Calculated properties

cubic Ba1 Fe1 H6 Mg1 in No. 216 | SevenNet-0 (machine-learned potential) (remark: without LO-TO splitting) | maximum zone-center phonon frequency (no LO-TO splitting): 1719 cm⁻¹
hexagonal close-packed zinc metal | SevenNet-l3i5 (machine-learned potential) (remark: without LO-TO splitting) | maximum zone-center phonon frequency (no LO-TO splitting): 130 cm⁻¹ [lab value: highest zone-centre phonon = 4.57 THz (hcp, 80 K, Γ3+ mode)]
InGaSb2 in P3m1, at 2 GPa | PBE (remark: without LO-TO splitting) | maximum zone-center phonon frequency (no LO-TO splitting): 206 cm⁻¹
trigonal Bi2 Ca1 Mg2 in No. 164 | PET-OMAD-S (machine-learned potential) (remark: without LO-TO splitting) | maximum zone-center phonon frequency (no LO-TO splitting): 231 cm⁻¹
D022 vanadium trialuminide, +3.6% equibiaxial strain in (001) | LDA (remark: without LO-TO splitting) | maximum zone-center phonon frequency (no LO-TO splitting): 340 cm⁻¹
rhombohedral ordered Cd0.5Zn0.5Te in No. 160, -3.6% equibiaxial strain in (0001) | PET-OMat-S (machine-learned potential) (remark: without LO-TO splitting) | maximum zone-center phonon frequency (no LO-TO splitting): 172 cm⁻¹
SrNaIn2 in Fm-3m, -1.6% uniaxial strain along [110] | PET-OMat-S (machine-learned potential) (remark: without LO-TO splitting) | maximum zone-center phonon frequency (no LO-TO splitting): 147 cm⁻¹
triclinic Ge1 N4 Si2 in No. 1, +1% strain applied along the [010] axis | PBEsol (remark: without LO-TO splitting) | maximum zone-center phonon frequency (no LO-TO splitting): 998 cm⁻¹
orthorhombic C3 Ge1 Pb4 in No. 38 | MACE-MPA-0 (machine-learned potential) (remark: without LO-TO splitting) | maximum zone-center phonon frequency (no LO-TO splitting): 406 cm⁻¹
tetragonal Ge1 Si2 in No. 119 | MACE-MPA-0 (machine-learned potential) (remark: without LO-TO splitting) | maximum zone-center phonon frequency (no LO-TO splitting): 393 cm⁻¹
Sn2CGe in P-4m2, at 6 GPa | r2SCAN (remark: without LO-TO splitting) | maximum zone-center phonon frequency (no LO-TO splitting): 515 cm⁻¹
rhombohedral As1 Br1 Zn2 in No. 160 | LDA (remark: without LO-TO splitting) | maximum zone-center phonon frequency (no LO-TO splitting): 270 cm⁻¹
monoclinic Al1 Ga5 Sb6 in No. 8 | PET-OMat-S (machine-learned potential) (remark: without LO-TO splitting) | maximum zone-center phonon frequency (no LO-TO splitting): 304 cm⁻¹
rhombohedral Bi1 Sb1 Se1 Te2 in No. 160 | PET-OMat-S+D3(BJ) (machine-learned potential) (remark: without LO-TO splitting) | maximum zone-center phonon frequency (no LO-TO splitting): 172 cm⁻¹
YAH (yttrium monoaluminate) | PBEsol (remark: without LO-TO splitting) | maximum zone-center phonon frequency (no LO-TO splitting): 849 cm⁻¹
monoclinic ordered Hf0.5Zr0.5F4 in No. 3 | PBE+D3(BJ) (remark: without LO-TO splitting) | maximum zone-center phonon frequency (no LO-TO splitting): 544 cm⁻¹